[rev-vdW-DF2] CHCN on Al/Cu-terminated η2-CuAl(001) (axis setting b < c < a) (remark: this method missed its lab check): formation energy w.r.t. CH₄(g) + NH₃(g) + H₂(g) = 2.61 eV